Computed values

* rhombohedral MgN2V (space group No. 166): mBEEF magnetic moment 0.25 μ_B/atom
* orthorhombic Br3Cl3Cs2KMo (space group No. 42): HSE magnetic moment 0.30 μ_B/atom
* rhombohedral CrFrSe2(11-20) surface (space group No. 166), 7.7 Å film: HISS magnetic moment 0.75 μ_B/atom
* trigonal FeKMo2O8(10-10) surface (space group No. 164), 14.8 Å film: HSE (remark: doubtful: two programs disagree under PBEsol) magnetic moment 0.42 μ_B/atom
* TaNb11, (001) film, about 15 Å thick, with Cr for the outermost Nb: HSE magnetic moment 0.53 μ_B/atom
* FePt3Ni4 (space group Immm), (010) surface, 5.6 Å film: DFT-LDA magnetic moment 0.85 μ_B/atom
* Fe2Pt2Cu3Ni3 (space group Pm): WC magnetic moment 0.72 μ_B/atom
* trigonal F6Mn2Sn(11-20) surface (space group No. 162), 8.3 Å film: r²SCAN magnetic moment 1.11 μ_B/atom
* Sr2PbO4-type GeMn2O4(010) surface, 13.9 Å film: DFT-LDA (remark: not the ground state) magnetic moment 1.40 μ_B/atom
* monoclinic FeNi4 (space group No. 12): GGA-PBEsol magnetic moment 1.01 μ_B/atom [experimental value: Ni0.8Fe0.2 (alloy, Fm-3m): saturation moment per atom = 1 μB]
* orthorhombic Co2Ge2Ru4Si (space group No. 38): r2SCAN+rVV10 magnetic moment 0.63 μ_B/atom
* trigonal GeI6Mn2 (space group No. 162), nanosheet, 2 layers: r2SCAN+rVV10 (remark: not the ground state) magnetic moment 1.11 μ_B/atom
* Ni2PtF8, (001) film, about 8 Å thick (on the ordered crystal's own axes): EV93 (remark: not the ground state) magnetic moment 0.36 μ_B/atom
* orthorhombic FeNi5(010) surface (space group No. 65), 15.6 Å film: HSEsol magnetic moment 1.25 μ_B/atom
* monoclinic Ag3Ni2O6Pt(010) surface (space group No. 12), 9.0 Å film: GGA-PBEsol magnetic moment 0.25 μ_B/atom
* Heusler NiRh2Sn(110) surface, 4.3 Å film: r²SCAN magnetic moment 0.56 μ_B/atom
* orthorhombic Co3FeGe(001) surface (space group No. 63), 4.0 Å film: r²SCAN magnetic moment 1.67 μ_B/atom
* hexagonal Ag2S6SeV3(10-10) surface (space group No. 189), 9.4 Å film: GGA-PBEsol magnetic moment 0.07 μ_B/atom
* MnSn2O2Cl2 (space group C2/m), sheet, 2 layers: rVV10 (remark: not the ground state) magnetic moment 0.71 μ_B/atom
* triclinic FeNi3Pd(100) surface (space group No. 2), 8.2 Å film: r²SCAN magnetic moment 1.18 μ_B/atom
* monoclinic Li2NiO3(010) surface (space group No. 12), 4.2 Å film: EV93 magnetic moment 0.36 μ_B/atom
* tetragonal CoCu2Zr(100) surface (space group No. 139), 5.4 Å film: GGA-PBEsol magnetic moment 0.15 μ_B/atom
* monoclinic Al7Co2Fe2(010) surface (space group No. 12), 3.7 Å film: HSE magnetic moment 0.78 μ_B/atom
* hexagonal CFeN2(11-20) surface (space group No. 194), 4.6 Å film: HSE (remark: not the ground state) magnetic moment 1.00 μ_B/atom